Simulation summary

At the rVV10 level, wurtzite carborundum shows a calculated electronic band gap of 2.49 eV. Measurements on it find a band gap of 3.3 eV (2H, indirect).
According to PBEsol, hexagonal AsW in P6₃mc, #186 has a volume of 16.9 Å³ per atom.
At the LDA level, hexagonal CdClHO in P6₃mc, #186 (uniaxially strained by -1.2% along [112̄0]) shows a calculated electronic band gap of 2.14 eV.
At the r2SCAN+rVV10 level, hexagonal ReS₄W in P6̄m2, #187 (at a pressure of 1.5 GPa) shows a calculated electronic band gap of 0.00 eV.
At the r²SCAN level, cubic tungstia (uniaxially strained by -0.5% along [110]) shows a strain energy E_s of 0.307 meV per atom and a uniaxial stress σ (positive in tension) of -1.226 GPa.
At the PBEsol level, trigonal ordered In₀.₅Al₀.₅N in P3m1, #156 (with the lattice vectors of GaAlN₂) shows a nearest-neighbor distance averaged over all atoms of 1.880 Å and an average distance from the In site to its 4 nearest neighbors of 2.003 Å.
At the PBEsol level, Au3Cu in Pm-3m (remark: without LO-TO splitting) shows a top zone-centre optical mode of 168 1/cm.
At the rVV10 level, trigonal Cl₃Sn in P3̄1m, #162 shows a calculated electronic band gap of 0.00 eV.